DFT results

## SbNS2F6 (C2/m)
HSE results
calculated band gap: 3.43 eV

## Y2FeIr4Si3 (P-4m2)
r²SCAN results
sizes of spin moments (with spin-orbit coupling, Fe): 2.84 μB